Simulation summary

## Ti6Nb2VZn3 (space group Cmmm), +2.4% biaxial strain in the (001) plane
r2SCAN+SOC results
near-Fermi-level density of states (DOS, window half-width ≈ 0.4 eV): 1.275 states/eV per atom
strain energy: 7.998 meV per atom
mean in-plane normal stress in the tension-positive convention: 3.199 GPa

## orthorhombic TiTaGe2 (titanium tantalum germanide) (space group #47)
BLYP results
near-Fermi-level density of states (DOS, window half-width ≈ 0.2 eV): 0.583 states/eV per atom
mean Fermi velocity ⟨vF⟩: 4.855 10⁵ m/s

## TiAgAu (space group I4mm)
PET-OMat-S (machine-learned potential) results
enthalpy of formation: -0.24 eV atom⁻¹

## LaAg2Zn (space group R-3m), on the lattice of SrAg2Zn
rev-vdW-DF2 results
near-Fermi-level density of states (DOS, window half-width ≈ 0.2 eV): 0.881 states/eV per atom
mean Fermi velocity ⟨vF⟩: 4.054 10⁵ m/s